* α-cristobalite SiO2(101) with a single-silanol density of 4.9 nm⁻², band of the bend of OH bonded to Hf and Si (one mode per cell) at the reacting site before the step O-HfCl3* + H → O-HfCl2* + HCl (earlier: HfCl4 binds at O-H and loses Cl as HCl), cell area 1.6 nm²: r2SCAN+rVV10 (remark: such values missed their lab check in r2SCAN+rVV10) harmonic normal-mode frequency 1136 cm^-1, ω_harm (D in place of H) 870 cm^-1